Calculated properties

W4S6TeSe (Cm, monoclinic)
functional: vdW-DF-C09
average volume per atom: 19.0 Å3/atom